Task: estimate the r²SCAN+rVV10 result for a surface Ga atom (bonded to 3 N, and to C of the adsorbate; 0.1 Å above the adsorbate-free surface's top heavy atom; one of 2 alike) beside reacted AlMe3 (split into CH3Al (on Ga and N) and 2 × CH3 (on Ga)) on clean (10-10)-oriented GaN surface (adsorbed at an areal density of 1.01/nm²) (remark: other products may be lower).
Answer: smallest bond length d(Ga–N) 1.96 angstrom, longest Ga–N bond length 2.03 angstrom and Ga–C bond length to the adsorbate 1.98 angstrom